GGA-PBE run on La3Cr3Bi4 (I-4) finished: volume = 28.4 Å³/atom